With DD-RSH-CAM, we obtain for Ti on Zr's site in ZrO2 (P42/nmc) (remark: this charge state isn't settled) a closest titanium–oxygen distance, charge state -3 of 2.15 angstrom and a Ti off-site displacement, q = -3 of 0.21 angstrom.
Calculations on an interstitial titanium atom in cubic Dy2 O3 (Ia-3, cubic) with r²SCAN yield a closest titanium–oxygen distance, charge state +3 of 2.00 angstrom, a closest titanium–oxygen distance, charge state +2 of 2.17 angstrom, a closest titanium–oxygen distance, charge state +1 of 2.25 angstrom and a closest titanium–oxygen distance, charge state 0 of 2.26 angstrom.
With HSE06, we obtain for titanium on the lanthanum site in rhombohedral LaAlO3 a closest titanium–oxygen distance, charge state +1 of 1.85 angstrom, a Ti off-site displacement, q = +1 of 0.91 angstrom, a closest titanium–oxygen distance, charge state 0 of 2.03 angstrom, a Ti off-site displacement, q = 0 of 0.85 angstrom, a closest titanium–oxygen distance, charge state -1 of 2.15 angstrom and a Ti off-site displacement, q = -1 of 0.75 angstrom.